DFT results

Compound  Symmetry  Case  Functional  Result
KLuS2  R-3m  -  TASK  theoretical smallest direct gap 4.610 eV
trigonal Mg₄S₂SeTe  P3m1  -  HSE06 hybrid DFT  theoretical band gap 2.3 eV
BiSb₃Se₄Te₂  -  two-dimensional structure, -1.6% biaxial strain in its plane  DFT (PBEsol)  ionization energy 5.5 eV
Al6P5As  R3  -  DFT (PBE)  density 2.547 g/cm³; mean distance to the nearest neighbour 2.389 Å; lattice constant a 6.775 Å; lattice constant c 19.27 Å; mean distance from the Al site to its 4 nearest neighbours 2.400 Å